When sulvanite-type Cu3TaTe4 is calculated with r2SCAN with spin-orbit coupling, the split-off energy of the valence edge in r2SCAN is 0.261 eV, the spin splitting at the valence edge in r2SCAN is 1 meV, the spin splitting at the conduction edge in r2SCAN is 49 meV, the Rashba coefficient of the conduction edge in r2SCAN is 0.50 eV Å and the share of the conduction edge's spins on one axis in r2SCAN is 50 %.

When Ag3NbTe4 in P-43m is calculated with r2SCAN with spin-orbit coupling, the split-off energy of the valence edge in r2SCAN is 0.298 eV, the spin splitting at the valence edge in r2SCAN is 2 meV, the spin splitting at the conduction edge in r2SCAN is 0.000 meV, the Rashba coefficient of the conduction edge in r2SCAN is 0.04 eV Å and the valley splitting of the valence edge in r2SCAN is 0.000 meV.